## In-Ga-O in the amorphous phase (In:Ga at. ratio 1:2), Ga atom (bonded to 5 O at 1.87 to 1.99 Å), pristine, quenched model 2
DFT-r2SCAN results
remark: such values missed their lab check; a learned potential made the glass
NQCC C_Q for Ga-71: -6.1 MHz
quadrupolar asymmetry: 0.51

## antiparallel bilayer of GaSe-type AlS on H-MoTe2 with its upper layer shifted 5/12 of the cell's long diagonal from AbA AccA stacking, sites lettered from the bottom, anions in capitals, strained to a common lattice, AbA BaaB is at 1/3
r2SCAN+rVV10 results
remark: not checked against measurements
energy relative to AbA BaaB stacking: 8.56 meV per unit cell
distance from the top atomic plane of the lower layer to the bottom atomic plane of the upper layer: 3.509 Å
potential step (top vacuum minus bottom vacuum): 63.3 mV

## Ga-Zn-O in the amorphous phase (Ga:Zn at. ratio 1:2), Zn atom (bonded to 3 O; to 4 O without the defect; 2.43 Å from the defect) at an O vacancy holding one H (charge +1; as H on metal; the missing O was bonded to 1 Ga and 3 Zn; nearest metals Ga at 1.8 Å, Zn at 1.9 Å, Zn at 2.4 Å, Zn at 3.0 Å and Zn at 3.2 Å)
DFT-r2SCAN results
remark: not checked against measurements; a learned potential made the glass; without the cell's charged background, about 0.2 eV higher per unit of positive charge; with the core hole its sign may differ
initial-state Zn 1s core-level binding energy shift relative to the Zn average in the defect-free film: 0.47 eV
initial-state contribution to the Zn 1s binding energy shift, referenced to the same atom with no defect present: 0.52 eV

## column-ordered Sc-substituted GaN (33.3% of cations, whole columns along c) in the layered hexagonal structure with the buckling fixed at zero, supercell of Ga32Sc16N48, σ_ij = 0 for all components
DFT-r2SCAN results
a: 3.457 Å
lattice parameter c: 4.554 Å

## an isolated pair of neutral F and Cd atoms, lowest electronic state found, classical scattering by the repulsive part of the potential, by centre-of-mass energy
scalar-relativistic ωB97M-V results
remark: not checked against measurements
transport cross section at 100 eV: 3.12 Å²
transport cross section at 300 eV: 1.83 Å²
transport cross section at 1000 eV: 0.917 Å²
transport cross section at 3000 eV: 0.426 Å²

## amorphous Al2O3 with 7.2 OH/nm², inhibitor layer of butylsilane (bound by SiH3(nBu) + H* → SiC4H11* + H2), in-plane cell area 1.11 nm²
HSE06-D3(BJ)//r2SCAN+rVV10 results
remark: r2SCAN+rVV10 missed its lab check on layers' densities and losses; one patch of a glass that a learned potential made; sensitive to the site; the slab has a lower form
saturated surface coverage, with filling stopped when sites run out or the energy gain per further molecule is more than 0.5 eV below that of the first: 3.6 molecules per nm²

## elementary step MoO2Cl2* → MoOCl2* + O* on Si-covered Mo(110) with 10.7 preadsorbed Si atoms per nm², slab cell with a surface area of 1.12 nm²
harmonic transition-state theory on rev-vdW-DF2 results
remark: this method missed its lab check on clean surfaces' barriers; the barrier may be too high, as the path starts above the reactants' lowest state; the saddle has no imaginary mode on a rigid slab; the surface itself rearranges; may be too fast, as any rise to the separated fragments isn't counted
log10 of the reactive sticking coefficient at 300 °C: 0.0

## hydroxyl-covered wurtzite-type ZnO(0001) bearing 5.6 bridge-bonded OH groups per square nanometer, Zn atom (in C2H5Zn; bonded to C, and to 2 O of the surface) of the adsorbed product of the step O-H* + ZnEt2 → O-ZnEt* + C2H6, at a coverage of 0.92/nm²
HSE06 ΔSCF on r2SCAN+rVV10 geometries results
remark: its lab check passed, but had no case like this; the slab has an unscreened polarization field; the slab's own field lowers the top's lines by roughly 0.2 eV against the substrate's; its calibration, in a metal, may not carry over; the product may have lower forms
Zn 2p3/2 BE (vs. E_vac of the adsorbate-free surface, one-point calibration to experiment): 1024.87 eV

## gas-phase dissociative electron attachment e⁻ + VCl3(NHMe) → VCl2(NHMe) + Cl⁻
r2SCAN-D4//ωB97X-D3(BJ) results
remark: not checked against measurements
0 K thermochemical threshold energy: 0.23 eV

## substitutional Zr at the Al site 4.9 Å below the Al/Sc-terminated Al3Sc(111) surface
BEEF-vdW on rescaled rev-vdW-DF2 geometries results
remark: the same calculation in rev-vdW-DF2 missed its lab check on pure metals
E_sub (Zr replacing Al, solid Zr and Al as references): 1.12 eV

## Mo(HCl)(NH2)Cl3 adsorbed on Mo/N-terminated β-Mo2N(001)
r2SCAN+rVV10//rev-vdW-DF2 results
remark: the same calculation in rev-vdW-DF2 missed its lab check; may include the slab's own magnetism
ΔE_form (ref. Mo(s), HCl(g), NH3(g), H2(g)): -7.14 eV

## Si–O bond cleavage in SiF3-OSi(OH)F2 (a cluster model of SiO2) by F⁻ in aqueous solution, plus 3 explicit H2O, etchant conc. 1 M, proceeding associatively
ωB97M-V/SMD//B3LYP-D4 results
remark: this method missed its lab check; no saddle was found, so a constrained structure stands in for it
ΔG_TS1 vs. isolated reactants (Si–O bond making plus 2 H transfers, T = 25 °C): 12.3 kJ mol⁻¹

## CH2C(CH)O adsorbed on Pt(111)
RPBE//rev-vdW-DF2 results
remark: the same calculation in rev-vdW-DF2 missed its lab check
formation energy (gas-phase references: CH4, H2O, H2): 4.65 eV

## the reaction CpH* → (Cp)* + H* on Rh(211)
optB88-vdW//rev-vdW-DF2 results
remark: not checked against measurements
Δ_rE for separately adsorbed species: -0.23 eV

## the reaction NbHCp2* → NbH(Cp)* + (Cp)* on Si-terminated NbSi2(10-12)
RPBE//rev-vdW-DF2 results
remark: this method puts whole depositions too far uphill
Δ_rE for separately adsorbed species: -1.09 eV

## the gas-phase dissociative ionization e⁻ + iPrNH2 → CH3CHNH2⁺ + CH3 + 2 e⁻, parent molecule: isopropylamine
ωB97M-V//ωB97X-D3(BJ) results
0 K thermochemical threshold energy: 9.11 eV

## dissociation of adsorbed C2H6 into C2H5* and H* on Si-terminated t-WSi2(112) (tetragonal)
RPBE//rev-vdW-DF2 results
remark: not checked against measurements
Δ_rE for separately adsorbed species: -0.76 eV

## polar orthorhombic (Pca21) Hf0.5Zr0.5O2, (001) film at -3% biaxial strain, one quasi-random Hf16Zr16O64 cell
r2SCAN+rVV10 results
effective coordination number of Hf: 6.8
average bond length of Hf: 2.109 Å
effective coordination number of Zr: 6.8
average bond length of Zr: 2.120 Å
effective coordination number of O: 3.4
average bond length of O: 2.112 Å

## non-crystalline In–Ga–Zn oxide with [In]:[Ga]:[Zn] = 2:3:1, Ga atom (bonded to 5 O; to 4 O without the defect; 3.89 Å from the defect) at an O vacancy holding one H (charge -1; as H on metal; the missing O was bonded to 2 In and 1 Ga; nearest metals Ga at 1.8 Å, In at 2.2 Å, In at 2.2 Å, Ga at 3.4 Å and In at 3.5 Å)
HSE06 on r2SCAN geometries results
remark: such values missed their lab check; a learned potential made the glass; it may ionize in a larger cell; metals trap two of the electrons, and in HSE06 such forms are almost never as stable as charge +1; includes a lasting rearrangement of the glass
NQCC C_Q for Ga-71: -12.3 MHz

## initially clean amorphous HfO2 with 5.0 O atoms per nm² each replaced by 2 Br, removal of one surface atom as HfBr4(g), 1.20 nm² slab cell
RPBE//r2SCAN+rVV10 results
remark: not checked against measurements; a rebuilt layer, which a real surface needn't reach; an upper bound; one patch of a glass that a learned potential made
minimum removal energy over the sites sampled, any ligands coming from the surface: -0.69 eV

## gas-phase reaction W2O2Cl8 → 2 WOCl4
CCSD(T)//PBE0-D3(BJ) results
remark: not checked against measurements
ΔH_diss(298 K): 45.2 kJ mol⁻¹

## monoclinic P21/c ZrO2 doped with 6.25% Ce on the cation sites, +3% biaxial strain relative to the polar phase's (001) plane, lowest-energy orientation for this phase, one Zr30Ce2O64 SQS cell
HSE06 on r2SCAN+rVV10 geometries results
remark: not checked against measurements
theoretical band gap (counting any defect levels): 4.06 eV

## gas-phase reaction HfCl3(NHiPr) → HfCl3(NH2) + propene
r2SCAN-D4//PBE0-D3(BJ) results
remark: not checked against measurements
reaction enthalpy at 298 K: 77.6 kJ mol⁻¹

## Si–N bond cleavage in the silicon nitride cluster model Si(NH2)3-NH2 by HF with acetic acid in aqueous solution, microsolvated by 3 additional H2O, c(preassociated etchant) = 1 mol/L, associative path
LC-ωPBE-D3(BJ)/SMD//B3LYP-D4 results
remark: this method missed its lab check
Gibbs free energy of association of the separated reactants into the reactant complex at 25 °C: -19.9 kJ mol⁻¹
ΔG‡(TS1) vs. separated reactants (Si–F formation, 25 °C): -4.4 kJ mol⁻¹
Gibbs free energy of the first intermediate (adduct) relative to the separated reactants at 25 °C: -55.3 kJ mol⁻¹
free energy of intermediate 2 (an adduct) with respect to the isolated reactants at 25 °C: -79.9 kJ mol⁻¹
G_rel of the 3rd intermediate (adduct, T = 25 °C, zero at isolated reactants): -45.9 kJ mol⁻¹
Gibbs free energy of the fourth intermediate (adduct) relative to the separated reactants at 25 °C: -65.0 kJ mol⁻¹

## HCl(ads) on Si-terminated t-MoSi2(112) (N precoverage = 9.7 nm⁻²), slab cell with a surface area of 1.24 nm²
optB88-vdW//rev-vdW-DF2 results
remark: the same calculation in rev-vdW-DF2 missed its lab check on clean surfaces; the surface itself rearranges; an adsorbed state may be short-lived; only a state on top of the layer, and a chemisorbed one may have been missed; the layer has a lower arrangement that the search missed; may include a further rebuilding of the surface
adsorbate binding energy (negative = attractive): -0.41 eV

## H-terminated Si(001)-(2×1), reaction SiH3CH3(g) + H* → SiH2CH3* + H2(g) (exchange with a surface group; the two bonds swap partners) at a surface Si atom, A_cell = 2.36 nm²
transition-state theory on HSE06-D3(BJ)//r2SCAN+rVV10 results
remark: not checked against measurements
base-10 log of the elementary-step rate constant, in s⁻¹, from the adsorbed initial state at 800 °C: 1.5

## ZrF4(NH3)(g) dissociating to ZrF4(g) and NH3(g)
r2SCAN-D4//ωB97X-D3(BJ) results
remark: not checked against measurements
0 K bond dissociation energy: 0.93 eV

## dried amorphous SiO2, with strained, exposed Si and 1.4 free OH per nm², reaction O-H* + SiHCl3 → O-SiHCl2* + HCl, 1.45 nm² cell
r2SCAN+rVV10 results
remark: one patch of a glass that a learned potential made; the slab has a lower form
length of the new Si-O bond in the product: 1.62 Å

## (0001) face of beta-Si3N4 carrying 6.0 OH and 6.0 NH groups per square nanometer, etch step (*N)2(*NH)Si(OH) + HF(g) → (*N)2SiF(OH)···*NH2 (HF adding across the Si-N back bond (to *NH), with a neighbouring group of the surface as the proton's relay), A_cell = 1.50 nm²
HSE06-D3(BJ)//r2SCAN+rVV10 results
remark: r2SCAN+rVV10 missed its lab check on barriers; the surface is metastable, as it has a lower form
E_a (from the adsorbed state): 1.18 eV
transition-state energy minus the sum of the isolated reactant energies: 0.69 eV
backward barrier: 0.18 eV

## Al7GaN8 in Cm, substitutional yttrium on the aluminum site (Y_Al), chemically ordered alloy, 2a site, 4 N neighbors, mean bond length 1.90 Å
DFT-r2SCAN results
unpaired-electron count n_unp at a net charge of +1: 1
unpaired-electron count n_unp at a net charge of 0: 0.0

## TiN(100), starting from the clean surface, with 2.8 N per nm² each exchanged for 3 F, reaction N(surface) + 3/2 F2(g) → 3 F(surface) + 1/2 N2(g), 0.71 nm² slab cell
rev-vdW-DF2//r2SCAN+rVV10 results
remark: not checked against measurements; a rebuilt layer, which a real surface needn't reach
avg. reaction energy, zero to current coverage: -10.24 eV

## In-Zn-O in the amorphous phase (In:Zn at. ratio 1:3), Zn atom (bonded to 4 O; 3.99 Å from the defect) at an O vacancy holding one H (charge -1; as H on metal; the missing O was bonded to 1 In and 3 Zn; nearest metals Zn at 1.5 Å, Zn at 2.0 Å, Zn at 2.1 Å, In at 2.1 Å and In at 3.5 Å)
HSE06 on r2SCAN geometries results
remark: such values missed their lab check; a learned potential made the glass; it may ionize in a larger cell; metals trap two of the electrons, and in HSE06 such forms are almost never as stable as charge +1; the sign means little, as η is near 1
⁶⁷Zn quadrupolar coupling constant C_Q: -12.6 MHz